Simulation summary

crystal, system, functional, remark, nuclear quadrupole coupling constant C_Q of ¹⁷O [MHz], electric field gradient asymmetry parameter
amorphous InGaZnO4 with a low mass density of 5.24 g cm⁻³, "O atom (bonded to 1 In, 1 Ga and 2 Zn at 1.87 to 2.19 Å), undefected host, quenched structure no. 2", DFT (r2SCAN), such values missed their lab check; a learned potential made the glass, -2.32, 0.42